r²SCAN+rVV10 predicts that the band of the antisymmetric Si-O stretch of O bonded to two Si (one mode per cell) at the reacting site after the step O-H* + SiMe3Cl → O-SiMe3* + HCl on amorphous SiO2 with 4.1 OH per nm² (1.5 nm² cell) (remark: such values missed their lab check in r2SCAN+rVV10; one small patch, and a learned potential made the glass; the product may have lower forms) has a wave number (harmonic) of 1129 cm-1 and a harmonic freq. (deuterated, H → D) of 1129 cm-1.

scalar-relativistic MP2 gives a pair of neutral F and Au atoms in vacuum (lowest state found, impact parameter b = 0, vs. E_cm) (remark: not checked against measurements) an internuclear separation at closest approach for E = 1000 eV of 0.511 Å and an internuclear separation at closest approach for E = 3000 eV of 0.3476 Å.

PBEsol predicts that polar orthorhombic (Pca21) HfO2 ((101) film at +2% biaxial strain) (remark: not checked against measurements) has a lattice constant a of 5.238 Å, a cell length b of 5.118 Å and a c-axis lattice parameter of 5.050 Å.

r²SCAN with HSE06 band edges gives Ag_i in α-silicon nitride (No. 159) (remark: a lower state may be missing; a charge may not be stable) a zero-phonon energy for hole capture at a centre of charge 0 of 4.89 eV, a lattice relaxation energy for hole capture by the 0 charge state of 0.86 eV, a mean phonon energy E_ph for capture of a hole by the 0 charge state of 75 meV, a lower bound to the Huang-Rhys S factor for hole capture at a centre in charge state 0 of 11.5, a ΔE_b (classical, nonradiative hole capture, q = 0) of 4.74 eV and a PL band width W(300 K) for hole capture by the 0 state of 0.63 eV.

RPBE ΔSCF on r²SCAN+rVV10 geometries gives a surface Ti atom (bonded to H and 7 Si, and to C and Ga of the adsorbate; level with the adsorbate-free surface's top heavy atom) beside reacted GaMe3 (split into C2H6Ga (on Si and Ti) and CH3 (on Si and Ti)) on TiSi2(001) (Strukturbericht C54, clean surface) (adsorbed at a surface density of 0.64 × 10¹⁴ per cm²) (remark: its lab check passed, but had no case like this; the thin slab distorts; the surface is metastable, as it has a lower form; other products may be lower) a Ti 2p3/2 binding energy shift relative to the substrate peak of 0.45 eV.

rev-vdW-DF2//r²SCAN+rVV10 predicts that the reaction Ba* + 2 F* + CH4(g) → Ba vacancy + BaF(CH3)(g) + HF(g) at a top Ba atom (originally bonded to 7 F) on BaF2(111) surface (A = 1.48 nm² per surface cell) (remark: r2SCAN+rVV10 missed its lab check on which materials etch) has a total reaction energy per atom removed of 8.34 eV.

r²SCAN+rVV10 gives the reaction SiH2Cl* → SiHCl* + H* (decomposition of an adsorbed fragment; the group's H moves to a surface Si atom that is three or more bonds from its site, and its Si atom bonds to a surface Si atom that is two bonds from its site) at the two atoms of one dimer (Si-SiH2Cl and Si-Cl) on Si(001) 2×1 surface without co-adsorbates (lateral cell area of 2.36 nm²) (remark: not checked against measurements; a bare dimer is flat rather than buckled in some state) a reaction energy (ΔE_rxn) of -0.67 eV and an energy of reaction to the product, lowest-energy site found of -0.89 eV.

PBEsol + transition-state theory with r²SCAN vibrations gives the Nb adatom on Al/Nb-terminated D022 Al3Nb(112) (ideal cut) (remark: the same calculation in r2SCAN missed its lab check on pure metals' adatoms; its lowest form is Nb on Al's site plus Al adatom; a lower path may exist; uses lower magnetic states in which it wasn't relaxed) a log10 of the in-plane defect diffusivity perpendicular to [11-1] in cm²/s at 300 °C of -16.9, a base-10 logarithm of the surface mass-transport coefficient δD in cm³ s⁻¹ across [11-1] at 100 °C, stoichiometric material of -60.3, a base-10 logarithm of the surface mass-transport coefficient δD in cm³ s⁻¹ across [11-1] at 300 °C, stoichiometric material of -42.6 and a base-10 logarithm of the surface mass-transport coefficient δD in cm³ s⁻¹ across [11-1] at 400 °C, stoichiometric material of -37.7.

RPBE ΔSCF on r²SCAN+rVV10 geometries gives a C atom (in C3H9Si; bonded to 3 H and Si; one of 3 alike) of the adsorbed product of the step SiMe3(NMe2) → SiMe3* + NMe2* on bare Cu(100) slab (adsorbed at a surface density of 0.99 × 10¹⁴ per cm²) (remark: not checked against measurements; the product may have lower forms) a C 1s binding energy plus the adsorbate-free surface's work function, minus the 1s binding energy of C bonded to 3 H and one Si in gas-phase Me3SiNMe2 of -1.50 eV.

ωB97M-V//ωB97X-D3(BJ) gives the HfCl3⁻ + SiCl3 channel of dissociative attachment to Hf(SiCl3)Cl3 in the gas phase (remark: not checked against measurements) a thermochemical threshold at 0 K of 1.47 eV.

r²SCAN + T-matrix and Boltzmann transport gives In_B in cubic boron arsenide (electrically neutral) (remark: this method missed its lab check) a defect concentration giving Δκ_L/κ_L,0 = −10% at room temperature of 4.7e+17 per cm³ and a defect concentration giving Δκ_L/κ_L,0 = −50% at room temperature of 5e+18 per cm³.

PBEsol gives O on S's site next to Ta on Mo's site in 2H-MoS2 (P63/mmc) (2H polytype, at the measured lattice, charge -1, Cs symmetry, local vibrational mode: the highest of 3) a wave number within the harmonic approximation of 538 cm-1.

HSE06 on r²SCAN geometries gives an O atom (bonded to 2 Ga and 1 Zn; 3.72 Å from the defect) at an O vacancy holding two H (charge 0; as two H on metals; the missing O was bonded to 3 Ga; nearest metals Ga at 1.9 Å, Ga at 2.0 Å, Ga at 2.4 Å, Ga at 3.3 Å and Ga at 3.4 Å) in amorphous ternary oxide containing gallium and zinc in a mole ratio of 2 to 1 (remark: such values missed their lab check; a learned potential made the glass) a ¹⁷O QCC (C_Q) of 6.62 MHz.

r²SCAN ΔSCF gives a random atom in amorphous In-Ga-Zn oxide (In:Ga:Zn = 2:1:3) (defect-free) (remark: not checked against measurements; a learned potential made the glass) a mean Ga 2p core-level binding-energy shift over 4 sites (relative to the Ga mean in the defect-free film) of 0.05 eV, a ΔBE(Ga 2p) relative to the Ga mean in the defect-free film (min of 4 sites) of -0.11 eV, a Ga 2p core-level shift (CLS) from the mean Ga 2p BE of the defect-free film, maximum across 4 sites of 0.18 eV, a Ga 2p ΔBE spread (1σ over 4 sites) of 0.12 eV, a mean In 3d core-level binding-energy shift over 4 sites (relative to the In mean in the defect-free film) of 0.11 eV and a ΔBE(In 3d) relative to the In mean in the defect-free film (min of 4 sites) of -0.23 eV.

r²SCAN+rVV10//rev-vdW-DF2 predicts that the reaction RhO(MeCp)* → Rh(MeCp)* + O* on Rh(211) (remark: this method puts whole depositions too far uphill; the slab's lower magnetic state isn't used) has a reaction energy for separately adsorbed reactants and products of -0.45 eV.

CCSD(T)//ωB97X-D3(BJ) gives dissociative electron attachment to gas-phase ZrO2 yielding O⁻ and ZrO (remark: not checked against measurements; a ground state's spin is unsure) a thermochemical threshold at 0 K of 5.03 eV.